DFT results

Calculations on the fluorine-on-oxygen substitutional defect in amorphous indium-gallium-zinc oxide (In:Ga:Zn molar ratio of 3:1:2) (oxygen site, original nearest neighbors: Ga 1.95 Å, In 2.08 Å, In 2.19 Å, In 2.27 Å) with HSE06 (remark: a learned potential made the glass; not checked against measurements; one site in one model) yield an incorporation energy of ½F₂ into the O vacancy (initial charge 0, final charge +1, Fermi energy at the CBM, negative if exothermic) of -3.30 eV and an incorporation energy of ½F₂ into the O vacancy (initial charge +2, final charge +1, Fermi energy at the CBM, negative if exothermic) of -4.61 eV.
Calculations on N on O's site in amorphous InGaZnO4 (cooled at 270 K/ps) (at an O site originally bonded to Ga at 1.83 Å, Zn at 2.02 Å, In at 2.14 Å, In at 2.21 Å) with HISS (remark: a learned potential made the glass; not checked against measurements, and a related check on crystals missed; one site in one model) yield an incorporation energy of ½N₂ into the O vacancy (initial charge 0, final charge -1, Fermi energy at the CBM, negative if exothermic) of -0.85 eV and an incorporation energy of ½N₂ into the O vacancy (initial charge +2, final charge -1, Fermi energy at the CBM, negative if exothermic) of -1.97 eV.
With HISS, we obtain for Cl on O's site in amorphous Ga2O3 (at an O site originally bonded to Ga at 1.86 Å, Ga at 1.94 Å, Ga at 2.05 Å, Ga at 2.08 Å) (remark: a learned potential made the glass; not checked against measurements; one site in one model; includes a lasting rearrangement of the glass; a lower form of another sort isn't counted) an incorporation energy of ½Cl₂ into the O vacancy (initial charge 0, final charge +1, Fermi energy at the CBM, negative if exothermic) of -0.34 eV and an incorporation energy of ½Cl₂ into the O vacancy (initial charge +2, final charge +1, Fermi energy at the CBM, negative if exothermic) of -1.96 eV.
Calculations on the fluorine-on-oxygen substitutional defect in amorphous indium-gallium-zinc oxide (In:Ga:Zn molar ratio of 1:3:2) (threefold O site in the pristine host, with Ga at 1.87 Å and In at 2.07 and 2.07 Å) with r²SCAN (remark: a learned potential made the glass; not checked against measurements; one site in one model) yield an incorporation energy of ½F₂ into the O vacancy (initial charge 0, final charge +1, Fermi energy at the CBM, negative if exothermic) of -4.18 eV and an incorporation energy of ½F₂ into the O vacancy (initial charge +2, final charge +1, Fermi energy at the CBM, negative if exothermic) of -5.10 eV.
With HSE06, we obtain for substitutional F on the O site in amorphous In-Zn-O (In:Zn = 5:1) (O site, first coordination shell in the undefected structure: 2 Zn (1.86, 1.98 Å) + 1 In (2.04 Å)) (remark: a learned potential made the glass; not checked against measurements; one site in one model) an incorporation energy of ½F₂ into the O vacancy (initial charge 0, final charge +1, Fermi energy at the CBM, negative if exothermic) of -3.75 eV and an incorporation energy of ½F₂ into the O vacancy (initial charge +2, final charge +1, Fermi energy at the CBM, negative if exothermic) of -4.37 eV.
With r²SCAN, we obtain for the nitrogen-on-oxygen substitutional defect in amorphous indium-gallium-zinc oxide (In:Ga:Zn molar ratio of 3:2:1) (at an O site originally bonded to Ga at 1.88 Å, Zn at 2.15 Å, In at 2.17 Å, Ga at 2.25 Å) (remark: a learned potential made the glass; not checked against measurements, and a related check on crystals missed; one site in one model) an incorporation energy of ½N₂ into the O vacancy (initial charge 0, final charge -1, Fermi energy at the CBM, negative if exothermic) of 0.35 eV and an incorporation energy of ½N₂ into the O vacancy (initial charge +2, final charge -1, Fermi energy at the CBM, negative if exothermic) of 0.18 eV.
With r²SCAN, we obtain for the nitrogen-on-oxygen substitutional defect in amorphous indium-gallium-zinc oxide (In:Ga:Zn molar ratio of 1:1:2) (O site, d(O–Zn) = 1.94, 2.00 Å, d(O–In) = 2.12 Å and d(O–Ga) = 2.14 Å in the defect-free cell) (remark: a learned potential made the glass; not checked against measurements, and a related check on crystals missed; one site in one model) an incorporation energy of ½N₂ into the O vacancy (initial charge 0, final charge -1, Fermi energy at the CBM, negative if exothermic) of 0.08 eV and an incorporation energy of ½N₂ into the O vacancy (initial charge +2, final charge -1, Fermi energy at the CBM, negative if exothermic) of -0.58 eV.
With HSE06, we obtain for substitutional N on the O site in amorphous In-Ga-O (In:Ga = 1:2) (threefold O site in the pristine host, with Ga at 1.84 Å and In at 2.11 and 2.19 Å) (remark: a learned potential made the glass; not checked against measurements, and a related check on crystals missed; one site in one model) an incorporation energy of ½N₂ into the O vacancy (initial charge 0, final charge -1, Fermi energy at the CBM, negative if exothermic) of 0.02 eV and an incorporation energy of ½N₂ into the O vacancy (initial charge +2, final charge -1, Fermi energy at the CBM, negative if exothermic) of -1.45 eV.